Calculated properties

Within LAK on r²SCAN geometries, an O atom (bonded to 2 In and 1 Ga; 3.66 Å from the defect) at an O vacancy (charge +2; the missing O was bonded to 2 In and 1 Zn; nearest metals Zn at 2.1 Å, In at 2.4 Å, In at 2.4 Å, Zn at 3.0 Å and In at 3.3 Å) in amorphous mixed oxide of indium, gallium and zinc in the atomic proportions 5:1:6 (remark: such values missed their lab check; a learned potential made the glass; includes a lasting rearrangement of the glass) is found to have a ¹⁷O quadrupole coupling constant (C_Q) of 3.67 MHz.

the gas-phase dissociative electron attachment e⁻ + Ga(MeCp)Me → GaMe + MeCp⁻ was studied in ωB97M-V//ωB97X-D3(BJ) (remark: not checked against measurements), where its thermodynamic threshold (T = 0 K) equals -0.49 eV.

Within r²SCAN+rVV10, a 3-layer stack of WSi2N4 in AbBcBbA BcCaCcB CaAbAaC stacking (stacking sequence read from the bottom up, capital letters denote anions) (remark: not checked against measurements) is found to have a binding energy per interface between layers of 27.52 meV/Å², an electrostatic potential jump from the vacuum below to the vacuum above of 267.8 mV and an out-of-plane polarization P_2D (positive upward) of 2.371 pC/m.

Within r²SCAN with semicore states, a Ga atom (bonded to 5 O at 1.80 to 2.34 Å) in amorphous In-Ga oxide (In:Ga = 1:2) (defect-free, quenched sample 2) (remark: such values missed their lab check; a learned potential made the glass; the sign means little, as η is near 1) is found to have a ⁷¹Ga quadrupolar coupling constant C_Q of -25.4 MHz.

An O atom (neighbours Ga at 1.88 Å (which has 4 O), Ga at 1.90 Å (4 O), Ga at 1.99 Å (5 O); 3.3 Å from the defect) at an O vacancy (charge +2; the missing O was bonded to 1 In, 1 Ga and 1 Zn; nearest metals Zn at 2.4 Å, In at 2.5 Å, Ga at 2.8 Å, Zn at 3.1 Å and Zn at 3.3 Å) in amorphous mixed oxide of indium, gallium and zinc in the atomic proportions 1:3:2 (1 eV line broadening, absolute energy scale set by the measured peak of ZnO) was studied in r²SCAN with a full core hole (remark: not checked against measurements; a learned potential made the glass), where its O K-edge absorption intensity at the top of peak 1 of 3 (as a cross section) equals 1.26 Mb, its O K-edge XAS intensity at the top of peak 2 of 3 (as a cross section) equals 0.59 Mb and its σ_peak (O K-edge XAS, peak 3 of 3) equals 0.65 Mb.

Within ωB97M-V/SMD//B3LYP-D4, the second intermediate in the aqueous cleavage of the Si-O bond of Si(OSiH3)F2-OSiH3 (a cluster model of SiO2) by NH3 (3 further explicit waters, etchant at 1 mol/L, associative path; at this point: adduct) is found to have a Wiberg bond order between the central Si and the leaving O of 0.58, a central Si atomic charge (IAO) of 1.89 e, a leaving O atom charge (IAO) of -0.99 e and a WBI(Si–N, new bond) of 0.45.

A boron interstitial defect (B_{i}) in rhombohedral YOF (R-3m) (using elemental reference phases for the atomic chemical potentials) was studied in HSE06 (remark: a lower state may be missing; not checked against measurements), where its formation energy at the VBM for charge state -2 equals 15.46 eV and its formation energy at the VBM for charge state -3 equals 21.23 eV.

the aqueous conversion of [La(H3SiO4)(H2O)7]²⁺ (square antiprismatic, singlet, ligand bound by 1 O, protonated at O ×3) to [La(H3SiO4)(H2O)5]²⁺ (octahedral, singlet, ligand bound by 1 O, protonated at O ×3) (balanced by liquid water; ligand, in any protonation state: silicate) was studied in LC-ωPBE-D3(BJ)/SMD//B3LYP-D4 with no outer waters (remark: not checked against measurements), where its standard Gibbs energy change (ΔG°, 25 °C) equals 6.9 kJ/mol.

Within LAK ΔSCF on r²SCAN geometries, an O atom (of a hydroxyl; neighbours Zn at 1.94 Å (which has 4 O), Zn at 2.10 Å (5 O), In at 2.21 Å (5 O); H at 1.060 Å; 1.06 Å from the defect) at interstitial H (charge -1; as a hydroxyl; nearest metals Zn at 2.1 Å, Zn at 2.3 Å, Ga at 2.3 Å, In at 2.7 Å and In at 3.0 Å) in amorphous mixed oxide of indium, gallium and zinc in the atomic proportions 2:1:1 (remark: a learned potential made the glass; it may ionize in a larger cell; metals trap two of the electrons, and in HSE06 such forms are almost never as stable as charge +1; without the cell's charged background, about 0.2 eV higher per unit of positive charge) is found to have an O 1s core-level binding energy shift relative to the O average in the defect-free film of 0.14 eV.

Within rev-vdW-DF2//r²SCAN+rVV10, the reaction O-H* + MoO2Cl2 → O-MoO2Cl* + HCl at a full inhibitor layer of trichloro(propyl)silane (bound by Si(nPr)Cl3 + H* → SiC3H7Cl2* + HCl; 2.7 per nm²) on amorphous Al2O3 surface bearing 7.2 OH groups per nm² (1.11 nm² supercell) (remark: not checked against measurements; from a constrained structure, not a true saddle; one patch of a glass that a learned potential made; the slab has a lower form) is found to have an energy of the transition state with respect to the separated reactants of 0.50 eV and an ETS − EIS, with the adsorbed state as initial state (IS) of 1.12 eV.

Within PBEsol, rutile TiO2 with 1 Ti replaced by Sn in a supercell of 8 formula units ((101) film coherently strained to RuO2, space group P1, axes of the ideal rutile cell) (remark: the same calculation in PBEsol on the r2SCAN+rVV10 structure missed its lab check; for one orientation of the dopants) is found to have an ε∞ along a of 7.01, an ε^∞_bb of 6.79 and a c-axis electronic dielectric constant of 8.01.

wurtzite Al0.67Sc0.33N doped with 16.7% La on the cation sites ((0001) film, equibiaxial strain -3%, one SQS realization (Al24Sc16La8N48), single polarization domain) was studied in LDA (remark: not checked against measurements), where its elastic stiffness constant C11 equals 199 GPa, its elastic stiffness constant C12 equals 130 GPa, its elastic stiffness constant C13 equals 126 GPa, its elastic stiffness constant C33 equals 231 GPa and its elastic stiffness constant C44 equals 46 GPa.

The carbon self-interstitial complexed with a hydrogen interstitial defect (C_{i}–H_{i}) in cubic diamond (C) (charge +1, atom: C with 1 H at 1.01 Å and 3 C at 1.30 to 1.45 Å, part of the defect) was studied in r²SCAN ΔSCF (remark: such values missed their lab check; it made C-H's shift too negative), where its C 1s core-level shift (CLS) referenced to the ideal bulk crystal equals -0.78 eV.

the rock-salt phase of GaN containing 4.17 at.% Zn (cation basis) and 4.17 at.% O (anion basis) (zero stress, one Ga46Zn2N46O2 special quasirandom structure (SQS)) was studied in r²SCAN+rVV10, where its effective coordination number (ECN) of O equals 5.9 and its mean bond length at O sites equals 2.156 angstrom.

Within B2GP-PLYP-D3(BJ)//ωB97X-D3(BJ), cleavage of the In(OH)2–OH bond in gas-phase In(OH)3 (remark: not checked against measurements) is found to have a BDE(0 K) of 3.49 eV.

Within RPBE on rescaled r²SCAN geometries, Cl trapped at a vacancy of Co in CoAl (Pm-3m) (Cl next to 8 Al and 5 Co) (remark: not checked against measurements; run without spin, though r2SCAN would give the crystal moments; the small cell strains the interstitial, raising its energy) is found to have an interstitial Cl–vacancy binding energy without zero-point correction (positive = attractive) of 3.50 eV and a Cl–vacancy binding energy (relative to interstitial Cl, positive for attraction, with r2SCAN ZPE correction) of 3.54 eV.

Within PBE0-D3(BJ)//ωB97X-D3(BJ), the unimolecular decomposition of TaF4Cl(g) to TaF3Cl(g) and F(g) (remark: not checked against measurements) is found to have a BDE(0 K) of 5.77 eV.

a lone Se atom on a substrate-free monolayer of hexagonal BN with one vacant B site was studied in rev-vdW-DF2 on r²SCAN+rVV10 geometries (remark: r2SCAN+rVV10 missed the one such barrier measured; partly strain, at r2SCAN+rVV10's lattice constant), where its energy of the membrane-crossing transition state relative to the separated atom and sheet equals -2.61 eV and its energy relative to an adatom on the pristine sheet (at the transition state for passing through) equals -1.94 eV.

An oxygen-on-nitrogen antisite complexed with a hydrogen interstitial defect (O_{N}–H_{i}) in sinoite (Si2N2O) (charge -1, spin 1/2, about C1 symmetry, nucleus: O with 2 Si at 1.63 Å, part of the defect, 3.88 Å from the atom with the most spin) was studied in r²SCAN on HSE06 geometries (remark: this charge is never the stable one), where its ¹⁷O quadrupole coupling constant equals -5.06 MHz and its atomic spin population (Voronoi partitioning) equals 0.002 electrons.

gaseous BH(OMe)⁻ (singlet, anion of: hydrido(methoxo)boron) was studied in ωB97X-D3(BJ), where its stockholder (Hirshfeld) charge on B equals -0.48 e, its Hirshfeld charge of the monatomic H ligand on the B center equals -0.16 e and its net Hirshfeld charge on the methoxide ligand equals -0.36 e.

Within LAK on r²SCAN geometries, a Ga atom (neighbours O at 1.79, 1.83, 1.84 and 1.91 Å; nearest metal Ga at 2.68 Å; 4.39 Å from the defect) at an O vacancy (charge +1; the missing O was bonded to 3 Ga; nearest metals Ga at 1.7 Å, Ga at 2.4 Å, Zn at 3.3 Å, Zn at 3.4 Å and Ga at 3.5 Å) in amorphous Ga-Zn oxide (Ga:Zn = 2:1) (remark: a learned potential made the glass; this form is never the stable one in HSE06) is found to have a l = 0 component of the spin population in the atom's PAW augmentation sphere of 0.004 electrons, an atomic p spin population (PAW sphere) of 0.004 electrons and a d spin density integrated over the atom's PAW sphere of 0.001 electrons.

OH_ads → H_ads + O_ads on O-precovered Ir(111), with 5.8 × 10^14 O atoms/cm² already on the surface (surface cell area 1.03 nm²) was studied in RPBE//rev-vdW-DF2 (remark: the barrier may be too high, as the path starts above the reactants' lowest state), where its activation energy from the adsorbed reactant equals 1.51 eV, its activation energy of the reverse reaction from the separately adsorbed products equals 1.15 eV and its transition-state energy relative to that on the clean surface, both referenced to the gas phase equals 0.48 eV.

Within r2SCAN, a Zn atom (neighbours O at 1.92, 1.98, 1.99 and 2.05 Å; H at 1.79 Å; nearest metal Ga at 2.96 Å; 1.79 Å from the defect) at interstitial H (charge 0; as H on metal; nearest metals Zn at 1.8 Å, Zn at 1.9 Å, Zn at 2.2 Å, Zn at 2.6 Å and Zn at 2.8 Å) in amorphous oxide of Ga and Zn in the atomic ratio 1:1 (remark: a learned potential made the glass; the structure isn't a minimum in HSE06; this form is never the stable one in HSE06) is found to have a l = 0 component of the spin population in the atom's PAW augmentation sphere of -0.009 electrons, an atomic p spin population (PAW sphere) of -0.001 electrons and a d spin density integrated over the atom's PAW sphere of 0.083 electrons.

The reaction HfCl4 → HfCl3* + Cl* at a full inhibitor layer of hexafluoroacetylacetone (enol) (bound by Hhfac → C5HO2F6* + ½ H2; 2.0 per nm²) on clean W(110) surface (1.48 nm² supercell) was studied in optB88-vdW//r²SCAN+rVV10 (remark: not checked against measurements), where its ΔE, separated reactants → adsorbed products equals -1.23 eV.

pseudomorphic Ag/Pd(110) (film thickness of 3 monolayers) was studied in r²SCAN+rVV10 (remark: the program warned about an electronic state; the slab's magnetism may be an artefact), where its work function Φ equals 4.23 eV, its shortest interfacial bond length to substrate Pd equals 2.78 angstrom, its Bader partial charge per atom in the first layer equals 0.08 e, its absolute Hirshfeld spin moment per atom of the top layer equals 0.00 Bohr magnetons and its d-band centre of the outermost atomic layer, referenced to the Fermi energy equals -4.33 eV.

the gas-phase dissociation PGMEA → CH3OCH2CH(CH3)OCO + CH3 (parent molecule: 1-methoxy-2-propyl acetate) was studied in B2GP-PLYP-D3(BJ)//ωB97X-D3(BJ) (remark: not checked against measurements), where its BDE(0 K) equals 3.90 eV.

A Ga atom (neighbours O at 1.82, 1.84, 1.84 and 1.90 Å; nearest metal In at 3.01 Å; 2.5 Å from the defect) at interstitial H (charge +1; as a hydroxyl; nearest metals Ga at 2.5 Å, Zn at 2.5 Å, Zn at 2.7 Å, Ga at 2.8 Å and Ga at 3.0 Å) in InGaZnO4 in the amorphous phase was studied in r²SCAN ΔSCF (remark: not checked against measurements; a learned potential made the glass; includes a lasting rearrangement of the glass; without the cell's charged background, about 0.2 eV higher per unit of positive charge), where its Ga 2p core-level binding energy shift relative to the Ga average in the defect-free film equals 0.24 eV.

The band of the antisymmetric deformation of CH3 bonded to Si (6 modes per cell) at the reacting site after the step Si-H* + SiMe3(NMe2) → Si-SiMe3* + HNMe2 on H-saturated Si(100)-2×1 (two H per dimer, one on each Si) (cell area 1.2 nm²) was studied in r²SCAN+rVV10 (remark: the product may have lower forms), where its intensity-weighted band centre (harmonic) equals 1436 cm^-1 and its harmonic wavenumber ν̃ of the deuterated analogue (D instead of H) equals 1037 cm^-1.

An ordered monolayer of the phosphonic acid C8H19O3P (R-PO(OH)2 → RPO3* + H2, R = octyl) on bare Cu(100) surface (Γ = 4.51 molecules nm⁻², 2/cell) was studied in rev-vdW-DF2 (remark: this kind of calculation missed its lab check), where its d_SAM (top uncoated-surface atom to top adsorbate atom, excl. H) equals 11.0 angstrom.

Cl substituting for Si at the coincidence interface of C54 TiSi2(001) with two sheets of graphene (one solute atom per 0.59 nm², matched at 1:4 surface cells, rotated by 0.1°, graphene strained by -2.8% and -3.4%, with a the shortest axis and c the longest) was studied in r²SCAN+rVV10 (remark: not checked against measurements; an idealized interface, with no sites tried inside the graphene), where its impurity segregation energy at the most favourable site with respect to a substitutional lattice site in bulk TiSi2 (negative = exothermic) equals -2.64 eV.

a two-atom system of uncharged Al and Ti in free space (collision: head-on, energy: CM frame, electronic state: lowest found) was studied in scalar-relativistic Hartree-Fock (remark: not checked against measurements), where its internuclear separation at closest approach for E = 1000 eV equals 0.429 angstrom and its internuclear separation at closest approach for E = 3000 eV equals 0.274 angstrom.

Within ωB97X-D3(BJ), gaseous HfCl3(SMe) (name: trichloro(methanethiolato)hafnium) is found to have a stockholder (Hirshfeld) charge on Hf of 0.60 e, a least positive chlorine partial atomic charge (Hirshfeld) of -0.19 e, a maximum Hirshfeld partial charge among the Cl atoms of -0.17 e and a Hirshfeld charge on the methanethiolato ligand of -0.06 e.